α-cristobalite SiO2(101) with a single-silanol density of 4.9 nm⁻², reaction O-InMe(dmp)* + NH3 → O-In(NH2)(dmp)* + CH4 (co-reactant's ligand exchange; following O-H* + InMe2(dmp) → O-InMe(dmp)* + CH4; the grafted In is bonded to one O of the surface; dmp = 3-dimethylaminopropyl), 1.63 nm² surface cell
functional: transition-state theory on rev-vdW-DF2//r²SCAN+rVV10
remark: r2SCAN+rVV10 missed its lab check on barriers; a higher saddle may lie on the way
log10 of the rate of crossing the barrier in s⁻¹ (from the gas at 1 Torr, per free site, 100 °C): -6.4
log10 of the rate of crossing the barrier in s⁻¹ (from the gas at 1 Torr, per free site, 200 °C): -4.7
log10 of the rate of crossing the barrier in s⁻¹ (from the gas at 1 Torr, per free site, 300 °C): -3.5
log10 of the rate of crossing the barrier in s⁻¹ (from the gas at 1 Torr, per free site, 400 °C): -2.7
log10 of the rate constant of crossing the barrier in s⁻¹ (from the adsorbed state, 100 °C): -3.9
log10 of the rate constant of crossing the barrier in s⁻¹ (from the adsorbed state, 200 °C): -0.5